Calculated properties

Crystal & System & Functional & Remark & Electric quadrupole coupling constant C_Q of the O-17 nucleus [MHz] & EFG asymmetry parameter η \\
\hline
low-density a-InGaZnO₄ model with ρ = 5.24 g·cm⁻³ & O atom (bonded to 1 Ga and 2 Zn; 3.40 Å from the defect) at interstitial H (charge -1; as H on metal; nearest metals Zn at 1.7 Å, Zn at 1.8 Å, Ga at 3.3 Å, In at 3.5 Å and In at 3.6 Å) & r2SCAN & such values missed their lab check; a learned potential made the glass; usually not the lowest form at this charge; includes a lasting rearrangement of the glass & 4.25 & 0.37 \\